First-principles data

We ran r2SCAN on SrMgSn (P63mc) and found that its wavelength (dip in reflectance) is 420 nm and its reflectance (dip in reflectance) is 51 %. When MnRh<sub>2</sub>Pt (P4/mmm) is calculated with r2SCAN, the wavelength (dip in reflectance) is 480 nm and the reflectance (dip in reflectance) is 63 %. When YZrRu<sub>2</sub> (P4/mmm) is calculated with r2SCAN, the wavelength (dip in reflectance) is 460 nm and the reflectance (dip in reflectance) is 44 %. We ran r2SCAN on La<sub>2</sub>Zn<sub>4</sub>AlGe<sub>3</sub> (P-4m2) and found that its wavelength (dip in reflectance) is 410 nm and its reflectance (dip in reflectance) is 54 %. When MgRuIrSb (F-43m) is calculated with r2SCAN, the wavelength (dip in reflectance) is 430 nm and the reflectance (dip in reflectance) is 40 %. When CaYMgAl (P4mm) is calculated with r2SCAN, the wavelength (dip in reflectance) is 440 nm and the reflectance (dip in reflectance) is 53 %. When MnAgZn4 (P4/mmm) is calculated with r2SCAN, the wavelength (dip in reflectance) is 560 nm and the reflectance (dip in reflectance) is 60 %. When copper indium diselenide (P-4m2) is calculated with r2SCAN+rVV10, the wavelength (dip in reflectance) is 440 nm and the reflectance (dip in reflectance) is 25 %. We ran r2SCAN on YPdPtAl (P-6m2) and found that its wavelength (dip in reflectance) is 490 nm and its reflectance (dip in reflectance) is 34 %. When BaIr<sub>2</sub>Sn<sub>2</sub> (I4/mmm) is calculated with r2SCAN, the wavelength (dip in reflectance) is 630 nm and the reflectance (dip in reflectance) is 42 %. When PrCuSb2 (P4/nmm) is calculated with r2SCAN, the wavelength (dip in reflectance) is 490 nm and the reflectance (dip in reflectance) is 45 %. When Y2AuGe (Amm2) is calculated with r2SCAN, the wavelength (dip in reflectance) is 520 nm and the reflectance (dip in reflectance) is 45 %. We ran r2SCAN on Zr6RhGa2 (P-62m) and found that its wavelength (dip in reflectance) is 530 nm and its reflectance (dip in reflectance) is 53 %. We ran r2SCAN on Sr<sub>3</sub>Au<sub>2</sub>Ga<sub>4</sub> (C2/m) and found that its wavelength (dip in reflectance) is 410 nm and its reflectance (dip in reflectance) is 29 %. When HfPd6Cu5 (Cmmm) is calculated with r2SCAN, the wavelength (dip in reflectance) is 560 nm and the reflectance (dip in reflectance) is 57 %. When SrMgPdSn2 (I-4m2) is calculated with r2SCAN, the wavelength (dip in reflectance) is 670 nm and the reflectance (dip in reflectance) is 41 %.